ZrMoCr2C2 in P4mm, tetragonal by PET-OMat-S (machine-learned potential) -> compression modulus 226 GPa
KTaO3 in Amm2, orthorhombic by DFT-PBEsol -> compression modulus 204 GPa [lab value: KTaO3 (Pm-3m): bulk modulus 230 GPa]
Hg6ZnCd5Se4Te8 in Fmm2 by PET-MAD-S 1.6 (machine-learned potential) -> compression modulus 42 GPa
HgZnSn2Sb4 in I-4, tetragonal by PET-OMat-S (machine-learned potential) -> compression modulus 36 GPa
NbCrP in P-62m, hexagonal by MACE-MPA-0 (machine-learned potential) -> compression modulus 267 GPa
Li2CdSiS4 in I-4 by PET-OMAD-S+D3(BJ) (machine-learned potential) -> compression modulus 47 GPa
Hf4ZrCo5 in P4/mmm by DFT-r2SCAN (remark: doubtful) -> compression modulus 147 GPa
Al5As2P2Sb in Imm2, orthorhombic by MACE-MPA-0 (machine-learned potential) -> compression modulus 82 GPa
VMnCoPt in P-1, triclinic by DFT-r2SCAN (remark: doubtful) -> compression modulus 162 GPa
Co4CuNi3P4 in I-42m by PET-OMat-S (machine-learned potential) -> compression modulus 196 GPa
Ti5MoZn4 in P4/mmm by SevenNet-l3i5 (machine-learned potential) -> compression modulus 117 GPa
LaMnAl3 in Pm-3m by DFT-r2SCAN -> compression modulus 91 GPa